{"formula": "Mo at the Σ9 (114)[1-10] symmetric tilt grain boundary in bcc W", "case": "substituting for W, 2.35 solute atoms per nm²", "xc": "LAK + Landauer transport", "remark": "the same calculation in r2SCAN missed its lab check on pure metals' clean boundaries; may not be converged", "specific resistance added to the clean boundary's [fΩ m²]": 0, "specific resistance [fΩ m²]": 1.55, "mean electron reflection probability [%]": 54.2, "Landauer conductance per area [×10¹⁵ S/m²]": 0.3505}
{"formula": "Zn_Ni substitutional defect at the (011) twin boundary of MnP-type NiSi", "case": "3.01 solute atoms/nm²", "xc": "r²SCAN + Landauer transport", "remark": "this method missed its lab check on pure metals' clean boundaries; may not be converged", "specific resistance added to the clean boundary's [fΩ m²]": 0.040, "specific resistance [fΩ m²]": 1.88, "mean electron reflection probability [%]": 51.4, "Landauer conductance per area [×10¹⁵ S/m²]": 0.2735}
{"formula": "fcc Cu Σ13 (431)[1̄11] symmetric tilt GB with F at the boundary", "case": "substituted for Cu, areal solute concentration 1.02 atoms/nm²", "xc": "LAK + Landauer transport", "remark": "the same calculation in r2SCAN missed its lab check on pure metals' clean boundaries; may not be converged", "specific resistance added to the clean boundary's [fΩ m²]": 0.091, "specific resistance [fΩ m²]": 0.238, "mean electron reflection probability [%]": 21.5, "Landauer conductance per area [×10¹⁵ S/m²]": 0.9062}
{"formula": "Ag at the Σ3(112)[11̄0] symmetric tilt GB in fcc Ir", "case": "substituted for Ir, areal solute concentration 1.38 atoms/nm²", "xc": "PBEsol + Landauer transport", "remark": "the same calculation in r2SCAN missed its lab check on pure metals' clean boundaries; may not be converged", "specific resistance added to the clean boundary's [fΩ m²]": 0.012, "specific resistance [fΩ m²]": 0.575, "mean electron reflection probability [%]": 53.6, "Landauer conductance per area [×10¹⁵ S/m²]": 0.9329}
{"formula": "Sn occupying Ti sites at the (131) twin plane in C54 TiSi₂", "case": "2.74 solute atoms nm⁻², cell setting with a shortest and c longest", "xc": "r²SCAN + Landauer transport", "remark": "this method missed its lab check on pure metals' clean boundaries; the solute changed the boundary's structure; may not be converged", "specific resistance added to the clean boundary's [fΩ m²]": 0.31, "specific resistance [fΩ m²]": 2.25, "mean electron reflection probability [%]": 58.4, "Landauer conductance per area [×10¹⁵ S/m²]": 0.2594}
{"formula": "CsCl-type RuAl Σ3 (111)[11̄0] symmetric tilt boundary with Mg replacing Ru", "case": "6.49 solute atoms/nm²", "xc": "r²SCAN + Landauer transport", "remark": "this method missed its lab check on pure metals' clean boundaries; the solute changed the boundary's structure; may not be converged", "specific resistance added to the clean boundary's [fΩ m²]": 1.87, "specific resistance [fΩ m²]": 3.37, "mean electron reflection probability [%]": 82.4, "Landauer conductance per area [×10¹⁵ S/m²]": 0.2443}
{"formula": "symmetric Σ17 (530)[001] tilt boundary in bcc Mo with Ta atoms at the interface", "case": "substituted for Mo, areal solute concentration 1.15 atoms/nm²", "xc": "LAK + Landauer transport", "remark": "the same calculation in r2SCAN missed its lab check on pure metals' clean boundaries; may not be converged", "specific resistance added to the clean boundary's [fΩ m²]": 0.022, "specific resistance [fΩ m²]": 0.959, "mean electron reflection probability [%]": 52.5, "Landauer conductance per area [×10¹⁵ S/m²]": 0.5478}
{"formula": "P substituting for Ni at the Σ7 (321)[-111] symmetric tilt grain boundary in CsCl-type NiAl", "case": "3.26 solute atoms per nm²", "xc": "r²SCAN + Landauer transport", "remark": "this method missed its lab check on pure metals' clean boundaries; the solute changed the boundary's structure; may not be converged", "specific resistance added to the clean boundary's [fΩ m²]": 0.492, "specific resistance [fΩ m²]": 1.23, "mean electron reflection probability [%]": 56.3, "Landauer conductance per area [×10¹⁵ S/m²]": 0.4570}